{"formula": "rutile TiO2", "case": "Ti-site Co (CoTi), net spin moment: 1 μB for charge 0, 2 μB for charge -1, metastable defect configuration for charge -1", "xc": "DFT-r2SCAN", "remark": "the same atoms are lower as another defect; a lower electronic state was found; depends on the cell's size; such energies were too low in their lab check", "vertical emission energy if radiative (electron capture at charge 0) [eV]": 0.65}
{"formula": "baddeleyite-type HfO2", "case": "Hf-site Si neighboring Hf-site Si (SiHf–SiHf), net magnetization 1 μB (q = +1), 0 μB (q = 0)", "xc": "HISS", "remark": "such values missed their lab check", "vertical emission energy if radiative (electron capture at charge +1) [eV]": 3.20}
{"formula": "sapphire (Al2O3)", "case": "native Al interstitial (Al_{i}), net magnetization 1 μB (q = +2), 0 μB (q = +1)", "xc": "HISS", "remark": "one charge is never the lowest (negative U); such values missed their lab check", "vertical emission energy if radiative (electron capture at charge +2) [eV]": 0.46, "vertical photoionization energy (electron release from charge +1) [eV]": 4.56, "vertical emission energy if radiative (hole capture at charge +1) [eV]": 4.89, "vertical photoionization energy (hole release from charge +2) [eV]": 8.99}
{"formula": "monoclinic ZrO2", "case": "native Zr interstitial (Zr_{i}), net magnetization 0 μB (q = +2), 1 μB (q = +1)", "xc": "DFT-r2SCAN", "remark": "a lower electronic state was found; the host also self-traps holes; such energies were too low in their lab check", "vertical emission energy if radiative (hole capture at charge +1) [eV]": 2.51, "vertical photoionization energy (hole release from charge +2) [eV]": 3.89}
{"formula": "diamond cubic Si", "sg": "Fd-3m", "case": "interstitial F next to interstitial O, net spin 1 μB at charge 0 and 0 μB at charge -1, in a metastable form at charge 0", "xc": "HISS", "remark": "one charge is never the lowest (negative U); such values missed their lab check", "vertical emission energy if radiative (electron capture at charge 0) [eV]": 0.34, "vertical photoionization energy (hole release from charge 0) [eV]": 1.08}
{"formula": "zinc-blende GaP", "sg": "F-43m", "case": "Ga vacancy defect (VGa), net magnetization 1 μB (q = -2), 0 μB (q = -3)", "xc": "DFT-r2SCAN", "remark": "such energies were too low in their lab check", "vertical emission energy if radiative (electron capture at charge -2) [eV]": 0.73, "vertical photoionization energy (electron release from charge -3) [eV]": 1.08, "vertical emission energy if radiative (hole capture at charge -3) [eV]": 0.77, "vertical photoionization energy (hole release from charge -2) [eV]": 1.12}
{"formula": "hexagonal La2O3", "case": "La-site C (CLa), net magnetization 1 μB (q = +2), 0 μB (q = +1)", "xc": "DD-r2SCAN", "remark": "the same atoms are lower as another defect; such values missed their lab check", "vertical emission energy if radiative (electron capture at charge +2) [eV]": 3.46}
{"formula": "zircon-type HfSiO4", "case": "Hf-site Sn (SnHf), net magnetization 1 μB (q = +1), 0 μB (q = 0)", "xc": "DD-r2SCAN", "remark": "such values missed their lab check", "vertical emission energy if radiative (electron capture at charge +1) [eV]": 6.14, "vertical photoionization energy (hole release from charge +1) [eV]": 2.44}
{"formula": "zinc-blende AlAs", "sg": "F-43m", "case": "vacancy of As, net spin 1 μB at charge 0 and 0 μB at charge -1", "xc": "DFT-HSE06", "remark": "one charge is never the lowest (negative U); such energies were too low in their lab check", "vertical emission energy if radiative (electron capture at charge 0) [eV]": 0.32, "vertical photoionization energy (electron release from charge -1) [eV]": 1.34, "vertical emission energy if radiative (hole capture at charge -1) [eV]": 0.74, "vertical photoionization energy (hole release from charge 0) [eV]": 1.76}
{"formula": "HfZrO4", "sg": "Pc", "case": "Mg on Hf's site next to a vacancy of O, on the O site with 2 Hf + 1 Zr neighbours at a mean 2.11 Å, net spin 0 μB at charge 0 and 1 μB at charge -1", "xc": "HISS", "remark": "the host also self-traps holes; such values missed their lab check", "vertical emission energy if radiative (hole capture at charge -1) [eV]": 3.85, "vertical photoionization energy (hole release from charge 0) [eV]": 6.27}
{"formula": "zinc-blende SiGe", "case": "Ge vacancy defect neighboring Ge-site P (VGe–PGe), chemically ordered alloy, total spin moment of 0 μ_B in the +1 charge state and 1 μ_B in the 0 charge state, with the 0 state in a metastable geometry", "xc": "HISS", "remark": "the same atoms are lower as another defect; such values missed their lab check", "vertical emission energy if radiative (electron capture at charge +1) [eV]": 0.89, "vertical photoionization energy (electron release from charge 0) [eV]": 1.29, "vertical emission energy if radiative (hole capture at charge 0) [eV]": 0.06, "vertical photoionization energy (hole release from charge +1) [eV]": 0.46}
{"formula": "β-Ga2O3", "case": "native O interstitial neighboring an interstitial H atom (O_{i}–H_{i}), net spin moment: 1 μB for charge 0, 0 μB for charge -1, metastable defect configuration for charge 0", "xc": "DFT-HSE06", "remark": "one charge is never the lowest (negative U); such energies were too low in their lab check", "vertical emission energy if radiative (electron capture at charge 0) [eV]": 0.07, "vertical photoionization energy (electron release from charge -1) [eV]": 3.88}
{"formula": "α-quartz SiO2", "sg": "P3221", "case": "vacancy of O next to a vacancy of O, net spin 1 μB at charge +3 and 0 μB at charge +2, in a metastable form at charge +2", "xc": "DD-r2SCAN", "remark": "one charge is never the lowest (negative U); an unsure charge correction; such values missed their lab check", "vertical emission energy if radiative (electron capture at charge +3) [eV]": 3.85, "vertical photoionization energy (electron release from charge +2) [eV]": 8.73, "vertical emission energy if radiative (hole capture at charge +2) [eV]": 1.85, "vertical photoionization energy (hole release from charge +3) [eV]": 6.73}
{"formula": "w-AlN", "case": "N vacancy defect neighboring Al-site Si (VN–SiAl), net magnetization 1 μB (q = +1), 0 μB (q = 0)", "xc": "DFT-r2SCAN", "remark": "such energies were too low in their lab check", "vertical emission energy if radiative (electron capture at charge +1) [eV]": 0.93, "vertical photoionization energy (electron release from charge 0) [eV]": 2.49, "vertical emission energy if radiative (hole capture at charge 0) [eV]": 2.41, "vertical photoionization energy (hole release from charge +1) [eV]": 3.98}
{"formula": "4H-SiC", "case": "C vacancy defect neighboring Si-site Ge (VC–GeSi), on the hexagonal site of Si and the quasi-cubic site of C, magnetic moment 0 μB at charge 0 and 1 μB at charge -1, metastable configuration at charge -1", "xc": "HISS", "remark": "such values missed their lab check", "vertical emission energy if radiative (electron capture at charge 0) [eV]": 0.05, "vertical photoionization energy (electron release from charge -1) [eV]": 1.24, "vertical emission energy if radiative (hole capture at charge -1) [eV]": 2.44, "vertical photoionization energy (hole release from charge 0) [eV]": 3.63}
{"formula": "α-CaF2", "case": "F vacancy defect (VF), net magnetization 0 μB (q = +1), 1 μB (q = 0)", "xc": "DD-r2SCAN", "remark": "such values missed their lab check", "vertical emission energy if radiative (electron capture at charge +1) [eV]": 0.76, "vertical photoionization energy (electron release from charge 0) [eV]": 4.87, "vertical emission energy if radiative (hole capture at charge 0) [eV]": 7.89, "vertical photoionization energy (hole release from charge +1) [eV]": 12.00}